Computed values

YAlSi2 in P-3m1 was studied in r²SCAN, where its cell length a equals 4.110 Å and its lattice parameter c equals 10.74 Å.
In₅AlAs₄Sb₂ in P1 was studied in r²SCAN, where its cell length a equals 4.371 Å, its cell parameter along the b axis equals 7.188 Å and its lattice parameter c equals 11.53 Å.
Within r²SCAN, TiNi4Al5 in P4/mmm is found to have a cell length a of 2.847 Å and a lattice parameter c of 15.53 Å.
Within r²SCAN, SrZnCdGa2 in C2 is found to have a cell length a of 6.232 Å, a cell parameter along the b axis of 11.26 Å, a lattice parameter c of 4.427 Å, a ρ of 6.172 g/cm3, an average nearest-neighbor distance of 2.745 Å and a mean bond length at the Cd site for 4-fold coordination of 2.699 Å.
Within r2SCAN+D3(BJ), Zn substituting for Ga (next to 1 Ga, 2 Se and 1 Te) in InGa3TeSe3 in P1 (1 in 12) is found to have a cell length a of 3.875 Å, a cell parameter along the b axis of 6.783 Å, a lattice parameter c of 8.539 Å, a ⟨d_NN⟩ (dopant site, 4-fold coordination) of 2.508 Å and a change in average atomic volume of -1.342 %.
Within rVV10, FeCuO in P4/nmm (remark: not the ground state) is found to have a cell length a of 2.823 Å, a lattice parameter c of 8.256 Å, a ρ of 6.836 g/cm3, an average nearest-neighbor distance of 2.135 Å and a mean interlayer distance of 8.256 Å.
The Ga_Zn defect in chalcopyrite ZnSnAs₂ in I4̄2d (1 in 8) was studied in r²SCAN, where its cell length a equals 5.895 Å, its lattice parameter c equals 11.78 Å, its ⟨d_NN⟩ (dopant site, 4-fold coordination) equals 2.484 Å and its change in average atomic volume equals 1.108 %.
The Hf_Ti defect in TiTaCr₄ in F4̄3m (1 in 4) was studied in r²SCAN, where its cell length a equals 6.886 Å, its ⟨d_NN⟩ (dopant site, 16-fold coordination) equals 2.906 Å and its change in average atomic volume equals 1.288 %.
The Sc_Zr defect (site 1 of 2) in MgZr₆Sn in P6̄m2 (1 in 18) was studied in r²SCAN, where its cell length a equals 6.334 Å, its lattice parameter c equals 5.169 Å, its ⟨d_NN⟩ (dopant site, 12-fold coordination) equals 3.173 Å and its change in average atomic volume equals 0.120 %.
The Bi_Te defect in HgGa₂Se₂Te₂ in C2 (1 in 10) was studied in r²SCAN, where its cell length a equals 8.318 Å, its cell parameter along the b axis equals 11.36 Å, its lattice parameter c equals 5.977 Å, its ⟨d_NN⟩ (dopant site, 3-fold coordination) equals 2.750 Å and its change in average atomic volume equals 0.397 %.
Within HSE06, the Bi_Sn defect in Cs₂Au₂SnS₄ in C2/c (1 in 4) is found to have a cell length a of 6.188 Å, a cell parameter along the b axis of 25.78 Å, a lattice parameter c of 8.033 Å, a ⟨d_NN⟩ (dopant site, 4-fold coordination) of 2.610 Å and a change in average atomic volume of 0.818 %.
Ga substituting for Zn (site 2 of 3) in CdHg2Zn3S6 in P3m1 (1 in 9) was studied in r²SCAN, where its cell length a equals 3.991 Å, its lattice parameter c equals 19.95 Å, its ⟨d_NN⟩ (dopant site, 4-fold coordination) equals 2.363 Å and its change in average atomic volume equals 1.447 %.
In substituting for Hf in Co2HfSi2 in I4/mmm (1 in 5) was studied in r²SCAN, where its cell length a equals 3.730 Å, its lattice parameter c equals 9.502 Å, its ⟨d_NN⟩ (dopant site, 16-fold coordination) equals 2.954 Å and its change in average atomic volume equals 1.145 %.
The Bi_Pb defect in MgPbSn₂Te₄ in P2/m (1 in 4) was studied in r²SCAN, where its cell length a equals 7.737 Å, its cell parameter along the b axis equals 4.471 Å, its lattice parameter c equals 7.791 Å, its ⟨d_NN⟩ (dopant site, 6-fold coordination) equals 3.177 Å and its change in average atomic volume equals -0.218 %.
The O_N defect (site 6 of 7) in HfTi₃Cr₃N₇ in I4mm (7.14% O) was studied in r²SCAN (remark: not the ground state), where its cell length a equals 3.030 Å, its lattice parameter c equals 29.64 Å, its ⟨d_NN⟩ (dopant site, 6-fold coordination) equals 2.169 Å and its change in average atomic volume equals 0.470 %.
AgInSnTe₄ in I4̄ was studied in r²SCAN, where its cell length a equals 6.316 Å and its lattice parameter c equals 12.36 Å.
Within r²SCAN, Ti₃Au₅ in P4/mmm is found to have a cell length a of 3.428 Å and a lattice parameter c of 11.55 Å.
The P_N defect (6-fold site) in Sr₂BN₂F in Pnma (1 in 16) was studied in HSE06, where its cell length a equals 9.910 Å, its cell parameter along the b axis equals 3.953 Å, its lattice parameter c equals 10.40 Å, its average distance from the dopant site to its nearest neighbor equals 1.787 Å and its change in average atomic volume equals 3.300 %.
MgPtSn in P-62m was studied in r²SCAN, where its cell length a equals 7.434 Å and its lattice parameter c equals 3.594 Å.
Bi substituting for Po (next to 2 La and 4 Y) in LaY3Po4 in Pm-3m (1 in 16) was studied in r²SCAN, where its cell length a equals 6.425 Å, its ⟨d_NN⟩ (dopant site, 6-fold coordination) equals 3.135 Å and its change in average atomic volume equals 0.030 %.
NbWS₃Se in P2₁/m was studied in r2SCAN+D3(BJ), where its cell length a equals 5.702 Å, its cell parameter along the b axis equals 3.290 Å, its lattice parameter c equals 12.41 Å, its ρ equals 6.445 g/cm3, its average nearest-neighbor distance equals 2.435 Å and its angle β between the conventional lattice vectors a and c equals 90.44 deg.
Ca₃Pt₇Al₂ in C2/m was studied in r²SCAN, where its cell length a equals 9.570 Å, its cell parameter along the b axis equals 5.526 Å and its lattice parameter c equals 8.867 Å.
Within r²SCAN, the I_Te defect in Cu₃NbS₂Te₂ in Cmm2 (1 in 8) is found to have a cell length a of 8.001 Å, a cell parameter along the b axis of 8.306 Å, a lattice parameter c of 5.677 Å, a ⟨d_NN⟩ (dopant site, 4-fold coordination) of 2.809 Å and a change in average atomic volume of 0.424 %.
Within r²SCAN, In3NSb2 in I-4m2 is found to have a cell length a of 4.271 Å and a lattice parameter c of 17.96 Å.
Within r²SCAN, the Mg_Ga defect in TlSe-type In₀.₅Ga₀.₅Te (1 in 8) is found to have a cell length a of 8.411 Å, a lattice parameter c of 6.877 Å, a ⟨d_NN⟩ (dopant site, 4-fold coordination) of 2.795 Å and a change in average atomic volume of -1.780 %.
Within r²SCAN, the Pd_Co defect in Mn₂CoGe in F4̄3m (1 in 8) (remark: doubtful: the cells may be in different spin or electronic states, so their differences needn't come from the stated change) is found to have a cell length a of 5.944 Å, a ⟨d_NN⟩ (dopant site, 8-fold coordination) of 2.705 Å and a change in average atomic volume of -0.158 %.
The Ge_Al defect in In₅Al in Fmmm (1 in 4) was studied in r²SCAN, where its cell length a equals 10.06 Å, its cell parameter along the b axis equals 10.07 Å and its lattice parameter c equals 12.15 Å.
The Sb_N defect in Ga₄NPAs₂ in Pmm2 (1 in 4) was studied in r²SCAN, where its cell length a equals 3.834 Å, its cell parameter along the b axis equals 7.677 Å, its lattice parameter c equals 5.400 Å, its ⟨d_NN⟩ (dopant site, 4-fold coordination) equals 2.601 Å and its change in average atomic volume equals 5.414 %.
Within r²SCAN, Cl substituting for C (site 1 of 4) in Ta7NbC8 in R-3m (4.17% Cl) is found to have a cell length a of 3.187 Å, a lattice parameter c of 62.28 Å, a ⟨d_NN⟩ (dopant site, 6-fold coordination) of 2.581 Å and a change in average atomic volume of 2.622 %.
Bi₄S₃ in C2/m was studied in rev-vdW-DF2, where its cell length a equals 7.236 Å, its cell parameter along the b axis equals 4.204 Å, its lattice parameter c equals 13.28 Å, its ρ equals 7.800 g/cm3, its average nearest-neighbor distance equals 2.886 Å and its mean bond length at the S site for 3-fold coordination equals 2.858 Å. As measured, Bi4S3 (ikunolite, R-3m) has a density of 7.97 g/cm³ (natural mineral, about 8% of S replaced by Se, X-ray cell).
Ba₂CdH₆ in I4/mmm was studied in PBEsol, where its cell length a equals 4.171 Å and its lattice parameter c equals 14.56 Å.
Within r²SCAN, C substituting for N (site 3 of 6) in Zr3Ti2NbN6 in P3m1 (16.7% C) is found to have a cell length a of 3.162 Å, a lattice parameter c of 15.40 Å, a ⟨d_NN⟩ (dopant site, 6-fold coordination) of 2.237 Å and a change in average atomic volume of 1.236 %.